First-principles data

formula  space group  case  theory  calculated E_g^dir [eV]
Li5NbO5  #12  -  r²SCAN+D3(BJ)-ATM  3.686
Mg4Se5Zn  #160  +1.5% uniaxial strain along [1-100]  PBEsol  1.815